Calculated properties

Q: What does PET-OMat-S (machine-learned potential) give for In4Al3P6Sb (R3m)?
A: The bulk modulus B is 62 GPa.